DFT results

Task: estimate the r2SCAN+rVV10 result for an Os(0001)/CdO(100) junction (remark: this method failed a lab check: work of separation).
Answer: work of separation 1.83 J/m²

Task: estimate the r2SCAN result for LiGeS2 (P-1).
Answer: shear modulus 11 GPa and Young's modulus 29 GPa

Q: What does r2SCAN+rVV10 give for a Cu2ZnSnSe4(001)/In2S3(001) junction?
A: The work of separation is 0.866 J/m², the shortest distance across is 2.27 Å and the interface dipole is 0.0665 eV.

Task: estimate the HSE06 with spin-orbit coupling where it matters, averaged at 300 K, over all directions result for BaCdS2 (No. 62).
Answer: mean hole mass in HSE06 0.92 mₑ

Task: estimate the r2SCAN+rVV10 with HSE06 band edges result for the Mo2C(010)/IrF3(01-12) interface (remark: this method failed a lab check: a barrier's change between two metals on one substrate).
Answer: electron barrier 2.41 eV and hole barrier 0.816 eV

Q: What does r2SCAN+rVV10 with HSE06 band edges give for the hexagonal MoS2(0001)/BaBr2(001) heterointerface?
A: The valence offset (film less substrate) is 0.673 eV and the conduction offset (film less substrate) is -3.07 eV.

Task: estimate the r2SCAN+rVV10 with HSE06 band edges result for the BaMg2Sb2(10-11)/ZnSb2O6(100) heterointerface.
Answer: valence offset (film less substrate) 3.29 eV and conduction offset (film less substrate) 1.64 eV

Task: estimate the r2SCAN+rVV10 result for a bilayer with GaSe on top of BiBrTe.
Answer: binding energy 11.6 meV/Å², spacing 3.65 Å and interface dipole -0.0228 eV

Task: estimate the r2SCAN+rVV10 with HSE06 band edges result for the CaH2(001)/TaON(11-1) heterointerface.
Answer: valence offset (film less substrate) 0.635 eV and conduction offset (film less substrate) 1.69 eV

Q: What does r2SCAN+rVV10 give for an IrSi(101)/Ba3P14(011) junction (remark: this method failed a lab check: work of separation)?
A: The work of separation is 0.905 J/m².

Q: What does r2SCAN+rVV10 give for a tetragonal GeO2(100)/SnF4(001) junction?
A: The work of separation is 0.176 J/m², the shortest distance across is 2.62 Å and the interface dipole is -0.108 eV.

Task: estimate the r2SCAN+rVV10 with HSE06 band edges result for a bilayer with HfS2 on top of ZrS2 (remark: this method failed a lab check: barrier for holes).
Answer: hole barrier from the lower sheet into the upper -0.109 eV

Task: estimate the r2SCAN+rVV10 result for a monoclinic MoO2(100)/TaVO5(100) junction, coincidence cell 2.
Answer: shortest distance across 2.05 Å and interface dipole -1.49 eV

Task: estimate the r2SCAN+rVV10 with HSE06 band edges result for a bilayer with CH on top of W0.25Mo0.75Se2.
Answer: electron barrier from the lower sheet into the upper 2.68 eV

Task: estimate the r2SCAN result for a Zr contact on InAlP2(001).
Answer: interface energy -1.72 J/m²

Q: What does r2SCAN+rVV10 give for C2/m Zn2V2O7(021) on I-42d CuGaS2(110)?
A: The work of separation is 0.652 J/m², the shortest distance across is 1.90 Å and the interface dipole is 0.438 eV.